Calculated properties

With transition-state theory on HSE06-D3(BJ)//r2SCAN+rVV10 with a ωB97M-V cluster correction, we obtain for the etch step (*O)SiF3 + CF4(g) → *OCF3 + SiF4(g) (CF4 breaking the last Si-O back bond; once the site has reacted with 2 HF) on OH-terminated amorphous SiO2 (4.1 OH nm⁻²) (reacting Si initially has nearest neighbors F at 1.56, 1.57 and 1.57 Å and O at 1.60 Å and loses its bond to the one at 1.60 Å, 1.45 nm² cell) (remark: r2SCAN+rVV10 missed its lab check on barriers; one patch of a glass that a learned potential made; one site of one small amorphous model; the surface is metastable, as it has a lower form) a base-10 logarithm of the reaction rate in s⁻¹ per unoccupied site, starting from the gaseous reactant at 1 Torr and 25 °C of -44.6, a base-10 logarithm of the reaction rate in s⁻¹ per unoccupied site, starting from the gaseous reactant at 1 Torr and 250 °C of -24.7, a base-10 logarithm of the reaction rate in s⁻¹ per unoccupied site, starting from the gaseous reactant at 1 Torr and 600 °C of -13.9, a log10(k/s⁻¹) for barrier crossing from the adsorbed state at 25 °C of -36.9 and a log10(k/s⁻¹) for barrier crossing from the adsorbed state at 250 °C of -16.0.